{"formula": "AlCuHgTe₄Zn", "sg": "I-4, tetragonal", "xc": "r2SCAN+rVV10", "density [g/cm³]": 6.20, "energy above competing phases [meV/atom]": 6, "cohesive energy [eV/atom]": 2.91}
{"formula": "Bi₅Fe₈Mn₄Ru₂Si₄", "sg": "Cmmm, orthorhombic", "xc": "DFT (r2SCAN)", "bulk modulus [GPa]": 81}
{"formula": "BaBe₂O₃SeSr₂Te", "sg": "R3, rhombohedral", "xc": "hybrid DFT (HSE06)", "computed band gap [eV]": 3.21}
{"formula": "CoPbTaW", "sg": "I4/mmm, tetragonal", "xc": "DFT (r2SCAN)", "remark": "the magnetic order is undecided", "net moment [μB per atom]": 0.00}